transition-state theory on r²SCAN+rVV10 gives AlCl3 adsorbed on a full inhibitor layer of butanethiol (bound by BuSH → C4H9S* + ½ H2; 6.1 per nm²) on clean tungsten (110) surface (1.48 nm² cell) (remark: not checked against measurements; with estimated vibrations) an activation energy for molecular desorption from the Arrhenius equation at 250 °C of 0.32 eV, a log10 of the pre-exponential factor for molecular desorption in s⁻¹ at 250 °C of 16.1, a log10 k<sub>des</sub> (k<sub>des</sub> in s⁻¹) for desorption of the intact molecule at 150 °C of 12.3 and a log10 k<sub>des</sub> (k<sub>des</sub> in s⁻¹) for desorption of the intact molecule at 250 °C of 13.0.

transition-state theory on optB88-vdW//r²SCAN+rVV10 predicts that tris(acetylacetonato)ruthenium adsorbed on a full inhibitor layer of acetic acid (bound by AcOH → C2H3O2* + ½ H2; 7.6 per nm²) on bare Ru(0001) (1.57 nm² cell) (remark: not checked against measurements; with estimated vibrations) has a log10 k<sub>des</sub> (k<sub>des</sub> in s⁻¹) for desorption of the intact molecule at 150 °C of 10.5 and a log10 k<sub>des</sub> (k<sub>des</sub> in s⁻¹) for desorption of the intact molecule at 250 °C of 12.3.